Calculated properties

| crystal | case | functional | remark | minimum adsorbate–surface Cl–Rh distance [Å] |
|---|---|---|---|---|
| Cl(ads) on Rh(111) with an existing AlCl coverage of 9.9 nm⁻² | surface cell area 1.01 nm² | rev-vdW-DF2 | the layer rearranges into a higher form than its reference, and a lower one may exist | 2.41 |